Calculations on CoMgSi in No. 62 (metal: Mg, start: crystal) with r2SCAN meta-GGA yield a reduction potential vs. Mg of 0.00 V, a Q_red (first step, Mg uptake) of 0 mAh/g, an anodic limit vs. Mg of -0.02 V and a gravimetric capacity from magnesium released in the initial oxidation step of 482 mAh/g.